Calculated properties

At the rev-vdW-DF2 level, the reaction N2O* → NO* + N* on Mo(110) precovered with 1.7 C6H6 per nm² (1.75 nm² cell) (remark: this method missed its lab check on clean surfaces' barriers; the barrier may be too high, as the path starts above the reactants' lowest state; the layer rearranges into a higher form than its reference, and a lower one may exist; a lower path, on which other bonds change too, may exist; the clean surface's cell may differ in width; the clean surface's value is doubtful) shows an energy of the transition state less that on the clean surface, both relative to the gas of 0.18 eV.

At the r2SCAN+rVV10//rev-vdW-DF2 level, the reaction N2H4* → NH2NH* + H* on Ru(0001) precovered with 1.3 hfac per nm² (1.59 nm² cell, hfac: hexafluoroacetylacetonate) (remark: the same calculation in rev-vdW-DF2 missed its lab check on clean surfaces' barriers; the clean surface's cell may differ in width) shows an energy of the transition state less that on the clean surface, both relative to the gas of -0.39 eV.

At the optB88-vdW//rev-vdW-DF2 level, the reaction Rh(C2H4)2(acac)* → Rh(C2H4)(acac)* + C2H4* on Rh(211) precovered with 7.9 O per nm² (1.78 nm² cell, acac: acetylacetonate) (remark: the same calculation in rev-vdW-DF2 missed its lab check on clean surfaces' barriers; the surface itself rearranges; DFT didn't follow the whole path; it binds differently on the clean surface) shows an energy of the transition state less that on the clean surface, both relative to the gas of 1.72 eV.

According to r2SCAN+rVV10//rev-vdW-DF2, the reaction Si2H6* → 2 SiH3* on Ru/Si-terminated CsCl-type RuSi(110) precovered with 14.4 Si per nm² (0.97 nm² cell) (remark: the same calculation in rev-vdW-DF2 missed its lab check on clean surfaces' barriers; the surface itself rearranges; it binds differently on the clean surface) has an energy of the transition state less that on the clean surface, both relative to the gas of 2.93 eV.

At the RPBE//rev-vdW-DF2 level, the reaction NiCp2* → Ni(Cp)* + (Cp)* on Ni/Si-terminated NiSi(111) precovered with 2.6 H per nm² (1.54 nm² cell) (remark: DFT didn't follow the whole path; the clean surface's value is doubtful) shows an energy of the transition state less that on the clean surface, both relative to the gas of 0.40 eV.

At the optB88-vdW//rev-vdW-DF2 level, dissociation of adsorbed H2 into 2 adsorbed H atoms on Ir(211) at an O precoverage of 9.1 nm⁻² (1.09 nm² cell) (remark: the same calculation in rev-vdW-DF2 missed its lab check on clean surfaces' barriers; the layer has a lower arrangement that the search missed; the search may have missed a lower arrangement of the layer; the saddle is mainly another motion than the bond's breaking; the clean surface's value is doubtful) shows an energy of the transition state less that on the clean surface, both relative to the gas of 0.00 eV.

According to r2SCAN+rVV10//rev-vdW-DF2, the reaction Al(CH3)2Cl* → Al(CH3)Cl* + CH3* on Al-terminated γ-TiAl(110) precovered with 7.3 Br per nm² (1.37 nm² cell) (remark: the same calculation in rev-vdW-DF2 missed its lab check on clean surfaces' barriers; the layer has a lower arrangement that the search missed; the barrier may be too high, as the path starts above the reactants' lowest state; the surface itself rearranges; may include a further rebuilding of the surface; the slab's lower magnetic state isn't used; it binds differently on the clean surface) has an energy of the transition state less that on the clean surface, both relative to the gas of 0.89 eV.

At the r2SCAN+rVV10//rev-vdW-DF2 level, SiH2I2* dissociation to SiH2I* + I* on the (111) face of Si-terminated C54 TiSi2 carrying 5.9 I per nm² (1.36 nm² cell) (remark: the same calculation in rev-vdW-DF2 missed its lab check on clean surfaces' barriers; the layer has a lower arrangement that the search missed; the surface itself rearranges; the clean surface was searched harder than the layer; it binds differently on the clean surface) shows an energy of the transition state less that on the clean surface, both relative to the gas of 1.09 eV.